Simulation summary

| Compound | Space group | System | Theory | Remark | Result |
|---|---|---|---|---|---|
| vapor-phase conversion of SiH3N(CH3)2 and BCl3 into SiH2ClN(CH3)2 and BHCl2 by exchange of ligands | - | - | ωB97X-D3(BJ) | - | ΔrS(298 K, 1 bar) 4.4 J/(mol K); reaction zero-point energy change ΔE_ZPE 4.8 kJ/mol |
| bare Cu(111) | - | reaction [C4H9S]* + HfCp2Cl2 → Cl* + [C4H9S]Hf(C5H5)2Cl (HfCp2Cl2 = dichlorobis(cyclopentadienyl)hafnium) at a full inhibitor layer of butanethiol (bound by BuSH → C4H9S* + ½ H2; 6.1 per nm²), 1.48 nm² cell, gas at 10 Pa | transition-state theory on r2SCAN+rVV10 | not checked against measurements; a structure isn't fully relaxed; an inhibitor lifts off the surface, over an unknown barrier; from a constrained structure, not a true saddle; its electronic state is in doubt; the final products' energy is unknown; with estimated vibrations | log10 of the net rate per site in s⁻¹ at 150 °C, for this reaction in the absence of competing ones -34.1; log10 of the net rate per site in s⁻¹ at 250 °C, for this reaction in the absence of competing ones -27.9; log10 of the net rate per site in s⁻¹ at 350 °C, for this reaction in the absence of competing ones -23.6 |
| α-Ti | P63/mmc | interstitial H, in the lowest form on its migration path | GGA-PBEsol | a rival form or path lies close; this method missed its lab check | defect relaxation volume 1.8 Å3 |
| carborundum | P63mc, #186 | Si_C at a single Shockley stacking fault (1SSF) of type (3,1) on (0001), 4H polytype, Zhdanov notation read towards the Si face, charge state 0 | r2SCAN (VASP) | not checked against measurements | segregation energy at the site closest to the fault plane (relative to the bulk cubic site, negative if bound) 0.007 eV |
| tantalum(III) nitride | P-6m2, #187 | Ru in solid solution, element-rich limits at μi = μi(pure element) or where a vacancy formation energy reaches zero, other compounds neglected | optB86b-vdW on r2SCAN geometries | the same calculation in r2SCAN missed its lab check | equilibrium activation energy Q for diffusion via Ta vacancies in the Ta-rich limit, measured from its lowest-energy site 6.17 eV; equilibrium activation energy Q for diffusion via Ta vacancies in the N-rich limit, measured from its lowest-energy site 3.50 eV |
| C6H6 on the (0001) surface of ruthenium | - | - | detailed balance with unit sticking on rev-vdW-DF2 | this method missed its lab check on binding energies | lg(k_des/s⁻¹) at T = 200 °C -9.6; lg(k_des/s⁻¹) at T = 300 °C -5.1; lg(k_des/s⁻¹) at T = 400 °C -1.9 |
| ScRuSi | Pnma, #62 | - | LAK | not checked against measurements | ρ₀λ product along a (constant mean free path approximation) 23.8 ×10⁻¹⁶ Ω m²; resistivity–mean free path product for transport along b, constant-λ approximation 10.0 ×10⁻¹⁶ Ω m²; ρ₀λ product along c (constant mean free path approximation) 12.9 ×10⁻¹⁶ Ω m²; product of bulk resistivity and electron mean free path, averaged over current directions, with constant mean free path 13.7 ×10⁻¹⁶ Ω m² |
| hydroxylated bixbyite In2O3(111), with 3.4 bridging OH per nm² | - | reaction OH* + MeSO3H → O3SMe* + H2O (surface group's replacement), 1.78 nm² cell | transition-state theory on ωB97M-V//r2SCAN+rVV10 | not checked against measurements; a barrierless path may exist; a higher saddle may lie on the way; a lower path may exist; the product isn't quite the equation's; the products lie above the transition state; the saddle covers only a later part of the step | log10[k(100 °C)/s⁻¹], starting from the first state of the path 11.4; log10[k(200 °C)/s⁻¹], starting from the first state of the path 11.7; log10[k(300 °C)/s⁻¹], starting from the first state of the path 11.9; log10[k(400 °C)/s⁻¹], starting from the first state of the path 12.1 |
| ruthenium monosilicide | Pm-3m, #221 | (111) facet, outer planes as cut: Ru/Si/Ru/Si at depths of 0.0/0.8/1.7/2.5 Å | RPBE//rev-vdW-DF2 | not checked against measurements | vacuum work function 4.29 eV |
| Al solute at the Rh Σ5(210)[001] STGB (fcc) | - | substitutional (Rh replaced), solute loading 6.19 atoms per nm² | PBEsol + Landauer transport | the same calculation in r2SCAN missed its lab check on pure metals' clean boundaries; may not be converged | solute contribution to the specific grain boundary resistance 0.449 fΩ m²; areal resistance 0.767 fΩ m²; average probability of electron reflection 64.2 %; ballistic Landauer conductance per unit area 0.8378 ×10¹⁵ S/m² |
| gaseous Hf(NH2)4 | - | name: tetraamidohafnium | ωB97M-V without VV10//ωB97X-D3(BJ) | not checked against measurements | rotationally averaged electronic polarisability in the static limit 11.9 Å3 |
| the gas-phase reaction GeMe3F → GeMe2F + Me | - | - | a collision-limit estimate on ωB97M(2)//PBE0-D3(BJ) | not checked against measurements | log10 of an upper bound on the high-pressure rate constant in s⁻¹ at 200 °C -19.5; log10 of an upper bound on the high-pressure rate constant in s⁻¹ at 300 °C -12.8; log10 of an upper bound on the high-pressure rate constant in s⁻¹ at 400 °C -8.1 |